First-principles data

## Ba2Mg4Pb3Sb (P-4m2, No. 115)
vdW-DF-C09 results
remark: doubtful: it includes the strain energy of another functional's geometry
ΔH_mix relative to BaMg2Pb2 (P4/nmm) and BaMg2Sb2 (P4/nmm): 3.146 meV atom⁻¹